{"compound": "O vacancy in a stack of orthorhombic Hf0.5Zr0.5O2 between W(001) electrodes", "system": "orthorhombic Hf0.5Zr0.5O2 side of interface 1, 4.1 Å from the outer electrode plane, site with 1 Hf and 2 Zr nearest neighbors, sheet density 7.5×10¹³ cm⁻²", "method": "r2SCAN meta-GGA", "remark": "one site in one model; not checked against measurements", "formation energy at the metal gate Fermi level, chemical potential from O2 molecules [eV]": 6.42, "energy cost of moving oxygen from this site to an interstitial site deep in the electrode (negative when favourable) [eV]": 6.03, "energy to move O from this site to the nearer interface (negative if favorable) [eV]": 1.34}